Simulation summary

r²SCAN predicts that AgZrF6 [P-1] has a volume of 15.5 Å³/atom. r²SCAN predicts that Fe3NiSb12 [R-3] has a mean Bader basin volume (Fe) of 13.5 Å³, a mean Bader basin volume (Ni) of 14.3 Å³ and a mean Bader basin volume (Sb) of 27.1 Å³. r2SCAN+U gives CuFeF6 [Fm-3m] a mean electron mass of 1.50 m_e. r2SCAN+SOC predicts that K3Au3Sb2 [R-3m] has a valence spin splitting of 0.00 meV, a valence spin splitting coefficient α of 0.00 eV Å, a conduction spin splitting of 0.00 meV and a conduction spin splitting coefficient α of 0.00 eV Å. r2SCAN shifted to the HSE06 gap gives Ag9BS6 [P1] a refractive index at 589 nm (at 23° from a) of 3.09, a refractive index at 589 nm (at 56° from b) of 3.12 and a refractive index at 589 nm (at 17° from c) of 3.23. r2SCAN+rVV10 predicts that Cs5SbS4Br2 [Amm2] has an electrons per atom (filled shells, Cs 5p) of 6.0, a band centre from the valence band top (filled shells, Cs 5p) of -7.45 eV, an electrons per atom (filled shells, Sb 5s) of 1.3, a band centre from the valence band top (filled shells, Sb 5s) of -10.03 eV, an electrons per atom (filled shells, Sb 5p) of 2.5 and an electrons per atom (filled shells, S 3p) of 5.0. r2SCAN+rVV10 gives C7H8N2OS [P21/c] a calculated least direct gap of 3.68 eV. r2SCAN+rVV10 predicts that BaCaSnCl6 [P-31c] has a quadrupole coupling size (Ca) of 0.246 MHz, a highest NQR line (Ca) of 0.053 MHz, a field gradient Vzz (Sn) of 1.52 ×10²¹ V/m², a field gradient's asymmetry (Sn) of 0.00, a field gradient Vzz (Cl) of -4.70 ×10²¹ V/m² and a field gradient's asymmetry (Cl) of 0.89. r2SCAN+U gives LiNpSn2Cl8 [P-1] a field gradient Vzz (Li) of -0.144 ×10²¹ V/m², a field gradient's asymmetry (Li) of 0.88, a quadrupole coupling size (Li) of 0.139 MHz, a highest NQR line (Li) of 0.078 MHz, a field gradient Vzz (Sn) of -10.4 ×10²¹ V/m² and a field gradient's asymmetry (Sn) of 0.14. r2SCAN+rVV10 gives TlUH2Cl8 [P-1] an energy of formation of -1.42 eV/atom. r2SCAN+rVV10 predicts that Y4N3 [R-3m] has an elastic constant (C11) of 258 GPa, an elastic constant (C12) of 67.8 GPa, an elastic constant (C13) of 48.3 GPa, an elastic constant (C33) of 215 GPa, an elastic constant (C44) of 36.8 GPa and an elastic constant (C14) of 6.3 GPa. r²SCAN gives MgAg4Au4 [I4/mmm] a colour CIELAB (L*) of 92, a colour CIELAB (a*) of -2, a colour CIELAB (b*) of 22 and a colour CIELAB (C*) of 22. r2SCAN+rVV10 predicts that BaPd2Sb2 [P21/m] has a width of hyperbolic range of 0.00 eV and a mean interband ε2 from 800 to 2500 nm of 29. r²SCAN predicts that InTiSe2 [P-6m2] has a volume of 24.0 Å³/atom. r²SCAN gives Zr2VAuN [P4/mmm] a volume of 16.0 Å³/atom. r2SCAN+rVV10 gives BaCaBiH [P4/nmm] a calculated band gap of 1.27 eV. r2SCAN+U gives In3NpCl6 [P21/c] an electrons per atom (filled shells, In 5s) of 1.9, a band centre from the valence band top (filled shells, In 5s) of -2.65 eV, an electrons per atom (filled shells, In 5p) of 0.7, an electrons per atom (filled shells, Np 6d) of 1.6, an electrons per atom (filled shells, Np 5f) of 4.2 and a band centre from the valence band top (filled shells, Np 5f) of -0.33 eV. r²SCAN gives Ce2Ir3Si5 [Ibam] an energy of formation of -1.04 eV/atom. r2SCAN+rVV10 predicts that Cs2UAs2S6 [C2/m] has a mean Bader basin volume (Cs) of 38.1 Å³, a mean Bader basin volume (U) of 17.9 Å³, a mean Bader basin volume (As) of 25.5 Å³ and a mean Bader basin volume (S) of 33.1 Å³. r²SCAN predicts that La2YMg9 [R-3m] has a unscreened plasma energy of free electrons of 3.31 eV, a least unscreened plasma energy over polarisations of 3.24 eV, a lowest plasmon of 10.64 eV, a plasmonic quality −ε1/ε2 at 633 nm of 0.57, a sunlight absorbed by an opaque piece of 33 % and a daylight through a 10 nm film of 27 %. r²SCAN gives LaPd8P2 [C2/m] an absorption of a small sphere in water (400 to 700 nm) of 17 μm²/μm³ and an absorption of a small sphere in water (700 to 1350 nm) of 4.9 μm²/μm³. r2SCAN+rVV10 gives C10H12Cl2N2Si [C2/c] a volume of 10.6 Å³/atom. r²SCAN gives Ti10Al3Sb3 [P-62m] a shear modulus of 61.5 GPa, a Young's modulus of 158 GPa, a Poisson ratio of 0.28, a density of 5.41 g/cm³, a hydrostatic bulk modulus of 120 GPa and a universal anisotropy index of 0.36. HSE predicts that CoGeIrO6 [P-31c] has a calculated band gap of 1.17 eV.